reaction Ni(acac)2* → Ni(acac)* + acac* on Al/Ni-terminated NiAl(110) precovered with 11.0 H per nm², 1.64 nm² cell, acac: acetylacetonate; harmonic transition-state theory on r2SCAN+rVV10//rev-vdW-DF2 (remark: the same calculation in rev-vdW-DF2 missed its lab check on clean surfaces' barriers; the saddle has no imaginary mode on a rigid slab; DFT didn't follow the whole path; the saddle is mainly another motion than the bond's breaking; may be too fast, as any rise to the separated fragments isn't counted); log10 of the forward rate constant in s⁻¹ (200 °C) 4.4; log10 of the forward rate constant in s⁻¹ (300 °C) 5.9; log10 of the forward rate constant in s⁻¹ (400 °C) 7.0; log10 of the reaction probability per collision from the gas (300 °C, if the layer doesn't block it) 0.0
the reaction Si2H6* → 2 SiH3* on Si-terminated Mo3Si(110) precovered with 3.7 N(CH3)2 per nm², 1.35 nm² cell; r2SCAN+rVV10//rev-vdW-DF2 (remark: the same calculation in rev-vdW-DF2 missed its lab check on clean surfaces' barriers; the layer rearranges into a higher form than its reference, and a lower one may exist; an adsorbate has partly split; an adsorbed state may be short-lived; the search may have missed a lower arrangement of the layer); activation barrier from the adsorbed reactant 0.28 eV